ScZr2Si2 (301) (P4/mbm)
functional: r2SCAN+rVV10
specific surface energy: 2.13 J/m²

PbLa2S4 (I-42d)
functional: HSE06
calculated E_gap: 2.80 eV

Mn12Ge5 (I4/m)
functional: r2SCAN
modulus of rigidity (G): 44 GPa
elastic modulus: 110 GPa

NbCuSi (P4/nmm), (111) surface
functional: r2SCAN
work function Φ: 4.80 eV